DFT results

crystal, system, theory, remark, result
α-cristobalite SiO2(101) with 4.9 single silanols per nm², "Cl atom (in C2H5Cl2HfO2; bonded to Hf; one of 2 alike) of the adsorbed product of the step O-HfCl3* + glycol → O-HfCl2(OCH2CH2OH)* + HCl (earlier: HfCl4 binds at O-H and loses Cl as HCl), coverage 0.61 per nm²", HSE06 ΔSCF on r2SCAN+rVV10 geometries, "its lab check passed, but had no case like this; the product may have lower forms", binding energy E_b of the chlorine 2p3/2 level with respect to the vacuum level of the surface without adsorbates (calibrated to one measured line) 204.64 eV
bare non-crystalline Al2O3, "Cl atom (bonded to Hf, and to Al of the surface; one of 2 alike) of intact adsorbed HfCl4, adsorbed at a surface density of 0.90 × 10¹⁴ per cm²", HSE06 ΔSCF on r2SCAN+rVV10 geometries, "its lab check passed, but had no case like this; one small patch, and a learned potential made the glass; at best metastable, as a reacted form is lower", binding energy E_b of the chlorine 2p3/2 level with respect to the vacuum level of the surface without adsorbates (calibrated to one measured line) 205.42 eV
Ir(111) slab with a p(2×2) array of O adatoms in threefold fcc positions (¼ monolayer), "Cl atom (bonded to Ir of the surface) of reacted HCl (split into Cl (on Ir) and H (on Ir)), adsorbed at a surface density of 0.98 × 10¹⁴ per cm²", PBEsol ΔSCF on r2SCAN+rVV10 geometries, other products may be lower, "Cl 2p3/2 binding energy (referenced to the Fermi level, calibrated to one measured line) 197.01 eV"
clean monoclinic HfO2(-111) slab, "Cl atom (in Cl2Hf; bonded to Hf) of the adsorbed product of the step HfCl3* → HfCl2* + Cl* (earlier: HfCl4 dissociates at its bond to Cl), adsorbed at a surface density of 0.76 × 10¹⁴ per cm²", PBEsol ΔSCF on r2SCAN+rVV10 geometries, "its lab check passed, but had no case like this; the product may have lower forms", binding energy E_b of the chlorine 2p3/2 level with respect to the vacuum level of the surface without adsorbates (calibrated to one measured line) 203.87 eV
clean CoSi2(111) with the surface stacking sequence Si/Co/Si, "Cl atom (bonded to Hf, and to Si of the surface; one of 2 alike) of intact adsorbed HfCl4, adsorbed at a surface density of 0.91 × 10¹⁴ per cm²", r2SCAN ΔSCF on r2SCAN+rVV10 geometries, "its lab check passed, but had no case like this; at best metastable, as a reacted form is lower", "Cl 2p3/2 binding energy (referenced to the Fermi level, calibrated to one measured line) 198.79 eV"
a-InGaZnO4 functionalized with OH at 6.9 groups/nm², "Cl atom (in Cl3Hf; bonded to Hf, and to Ga of the surface) of the adsorbed product of the step O-H* + HfCl4 → O-HfCl3* + HCl, adsorbed at a surface density of 0.86 × 10¹⁴ per cm²", HSE06 ΔSCF on r2SCAN+rVV10 geometries, "its lab check passed, but had no case like this; one small patch, and a learned potential made the glass; the surface is metastable, as it has a lower form; the product may have lower forms", binding energy E_b of the chlorine 2p3/2 level with respect to the vacuum level of the surface without adsorbates (calibrated to one measured line) 204.04 eV
bare Ru(0001), "Cl atom (bonded to 3 Ru of the surface) of reacted AlCl3 (split into AlCl2 (on Ru) and Cl (on Ru)), coverage 0.99 per nm²", RPBE ΔSCF on r2SCAN+rVV10 geometries, "its lab check passed, but had no case like this; other products may be lower", "Cl 2p3/2 binding energy (referenced to the Fermi level, calibrated to one measured line) 198.88 eV"
β-Si3N4(0001) termination carrying 6.0 NH2 + 6.0 NH per nm², "Cl atom (in BCl2; bonded to B; one of 2 alike) of the adsorbed product of the step N-H* + BCl3 → N-BCl2* + HCl, adsorbed at a surface density of 0.67 × 10¹⁴ per cm²", HSE06 ΔSCF on r2SCAN+rVV10 geometries, "its lab check passed, but had no case like this; the product may have lower forms", binding energy E_b of the chlorine 2p3/2 level with respect to the vacuum level of the surface without adsorbates (calibrated to one measured line) 204.18 eV
pristine NiSi(010) in the Pnma setting with b as the smallest lattice parameter, "Cl atom (bonded to Si of the surface) of reacted BCl3 (split into BCl2 (on Ni and Si) and Cl (on Si)), adsorbed at a surface density of 0.89 × 10¹⁴ per cm²", RPBE ΔSCF on r2SCAN+rVV10 geometries, "its lab check passed, but had no case like this; the thin slab distorts; the surface is metastable, as it has a lower form; other products may be lower", "Cl 2p3/2 binding energy (referenced to the Fermi level, calibrated to one measured line) 198.47 eV"
Cl-terminated Si(100)-(2×1) (one Cl per dimer atom), "surface Cl atom (bonded to Si, and to Hf of the adsorbate; 0.1 Å below the adsorbate-free surface's top heavy atom; one of 2 alike) beside intact adsorbed HfF4, adsorbed at a surface density of 0.85 × 10¹⁴ per cm²", HSE06 ΔSCF on r2SCAN+rVV10 geometries, "its lab check passed, but had no case like this; at best metastable, as a reacted form is lower", binding energy E_b of the chlorine 2p3/2 level with respect to the vacuum level of the surface without adsorbates (calibrated to one measured line) 205.05 eV
adsorbate-free Mo(110), "Cl atom (in Cl4Mo; bonded to Mo, and to 3 Mo of the surface; one of 2 alike) of the adsorbed product of the step MoCl5 → MoCl4* + Cl*, adsorbed at a surface density of 0.89 × 10¹⁴ per cm²", r2SCAN ΔSCF on r2SCAN+rVV10 geometries, "its lab check passed, but had no case like this; the product may have lower forms", "Cl 2p3/2 binding energy (referenced to the Fermi level, calibrated to one measured line) 199.45 eV"
bare TiN(100) surface, "Cl atom (in ClMoO2; bonded to Mo, and to Ti of the surface) of the adsorbed product of the step MoO2Cl2 → MoO2Cl* + Cl*, adsorbed at a surface density of 0.86 × 10¹⁴ per cm²", PBEsol ΔSCF on r2SCAN+rVV10 geometries, "its lab check passed, but had no case like this; the product may have lower forms", "Cl 2p3/2 binding energy (referenced to the Fermi level, calibrated to one measured line) 199.49 eV"
adsorbate-free Cu(111), "Cl atom (bonded to 3 Cu of the surface; one of 2 alike) of reacted SOCl2 (split into OS (on Cu) and 2 × Cl (on Cu)), adsorbed at a surface density of 1.14 × 10¹⁴ per cm²", r2SCAN ΔSCF on r2SCAN+rVV10 geometries, other products may be lower, "Cl 2p3/2 binding energy (referenced to the Fermi level, calibrated to one measured line) 198.25 eV"
adsorbate-free W(110), "Cl atom (bonded to 3 W of the surface; one of 2 alike) of reacted Cl2 (split into 2 × Cl (on W)), adsorbed at a surface density of 0.88 × 10¹⁴ per cm²", PBEsol ΔSCF on r2SCAN+rVV10 geometries, "its lab check passed, but had no case like this; other products may be lower", "Cl 2p3/2 binding energy (referenced to the Fermi level, calibrated to one measured line) 199.70 eV"
bare RuAl(110) surface, "Cl atom (bonded to Si, and to Ru of the surface) of intact adsorbed SiH3Cl, adsorbed at a surface density of 1.00 × 10¹⁴ per cm²", r2SCAN ΔSCF on r2SCAN+rVV10 geometries, "its lab check passed, but had no case like this; at best metastable, as a reacted form is lower", "Cl 2p3/2 binding energy (referenced to the Fermi level, calibrated to one measured line) 200.26 eV"